{"formula": "Ru(0001) (clean surface)", "case": "reaction NiCp2 → C10H9Ni* + H* (by C-H scission; NiCp2 = bis(cyclopentadienyl)nickel) at a full inhibitor layer of (dimethylamino)trimethylsilane (bound by SiMe3(NMe2) → SiC5H14N* + ½ H2; 1.9 per nm²), supercell area of 1.57 nm²", "xc": "r2SCAN+rVV10", "remark": "not checked against measurements; the inhibitors move aside, over an unknown barrier; the top may be a constrained point on the way into the layer", "apparent barrier (transition state vs. separated reactants) [eV]": 0.20, "E_TS(inhibited) − E_TS(uninhibited), each at its best site [eV]": 3.94}
{"formula": "Cu(111) (clean surface)", "case": "reaction [C6H5N]H* + Ru(EtCp)(NC4H4) → [C6H5N]Ru(NC4H4)* + EtCpH (Ru(EtCp)(NC4H4) = (ethylcyclopentadienyl)(pyrrolyl)ruthenium) at a full inhibitor layer of aniline (bound by aniline → C6H6N* + ½ H2; 5.4 per nm²), less one molecule per cell,, supercell area of 1.48 nm²", "xc": "rev-vdW-DF2//r2SCAN+rVV10", "remark": "not checked against measurements; a lower path may exist; from a constrained structure, not a true saddle", "apparent barrier (transition state vs. separated reactants) [eV]": 5.54, "activation energy E_a referenced to the adsorbed state [eV]": 6.07}